Calculated properties

| Crystal | Space group | Method | Result |
|---|---|---|---|
| Be2Ir2Mg | P4/mbm | r²SCAN | bulk modulus B0 193 GPa |
| ordered PbHf0.75Ti0.25O3 | Pm | r2SCANh | clamped-ion dielectric permittivity ε(∞) 5.28; frequency of the lowest-lying optic mode at the zone centre 31 cm⁻¹; max. Gamma-point phonon frequency (incl. LO/TO splitting) 802 cm⁻¹ |
| Ba2Cd6Mg | P-3m1 | r²SCAN | bulk modulus B0 34 GPa |
| AgGaMgTe3 | I-42d | r²SCAN | ε∞ (r2SCAN) 7.65 |
| S2Sc2Te | Fddd | r²SCAN | total magnetic moment per atom 0.00 μB per atom |
| Ca6O8Zr | Fm-3m | Boltzmann equation in the hybrid HSE06 | fractional contribution of the wave-like channel to κph at T = 300 K (BTE, HSE06 force constants) 6.45 %; HSE06 Boltzmann-transport lattice thermal conductivity anisotropy (highest/lowest direction) at 300 K 1.00; lattice contribution to the thermal conductivity at 300 K, minimized over direction (Boltzmann equation, HSE06 hybrid functional) 6.93 W/(m K); HSE06-BTE average phonon linewidth normalized by frequency at 300 K 2.03 %; directionally averaged HSE06 κL at 300 K 6.93 W/(m K) |
| N2Ti3Zn | P63/mmc | r²SCAN | shear modulus μ 118 GPa; Young's modulus 289 GPa |
| Al2BeN4Si | Pc | DD-RSH-CAM | theoretical band gap Eg 7.39 eV |
| BaTi5O11 (barium pentatitanate) | P21/c | HSE06, on the structure from r2SCANh | HSE06 electronic dielectric constant 4.90 |
| CuHo2KSe4(130) surface | Cmcm | r²SCAN | surface energy γ 0.45 J/m^2 |
| AlSe3Y | Pm | DD-RSH-CAM with spin-orbit coupling | theoretical DD-RSH-CAM minimum direct gap minus fundamental gap 0.02 eV |
| ordered Ga0.5Al0.5N | P3m1 | r²SCAN | lattice thermal conductivity along the most conductive direction at 300 K (BTE, r2SCAN) 213.18 W/(m K) |